Computed values

O substituting for N (site 1 of 2) in β-Si3N4 (space group P63/m) (6.25% O) was studied in DFT (PBEsol) (remark: doubtful), where its net spin magnetic moment per cell equals 0.098 Bohr magnetons and its maximum local spin moment equals 0.009 Bohr magnetons.